Calculated properties

mBEEF predicts that MnZn6 in Cmmm, No. 65 has a density of electronic states g(E) within roughly 0.4 eV on either side of the Fermi level of 0.375 states/eV per atom, a spin polarization near the Fermi level of -41.72 % and a largest local magnetic moment (spin contribution) of 3.442 μ_B. GFN1-xTB (tight binding) gives Pt8Al in I4/mmm, No. 139 (remark: without LO-TO splitting) an ω_max(Γ) of 216 cm⁻¹. PET-OMAD-S (machine-learned potential) predicts that Al4NP2Sb in Ima2, No. 46 has a K0 of 81 GPa. PBEsol predicts that BaCaPb in Pnma, No. 62 (under biaxial strain of -1% in the (100) plane) has a calculated smallest direct gap of 0.177 eV.